Calculated properties

AgPdCrO4 in Imma
functional: r2SCAN+U
magnetization M: 0.0 Bohr magnetons per atom